Computed values

We ran PBEsol on the copper impurity atom on the (111) facet of cubic Ir [Fm3̄m] (Cu adsorbed at a terrace fcc site, one atom every 8.1 Å along the step direction, unreconstructed stepped (332) surface with 12.5 Å wide terraces separated by close-packed, {111}-microfaceted B steps) (remark: converged only to about 0.04 eV) and found that its WF shift vs. the pristine surface is -0.51 eV.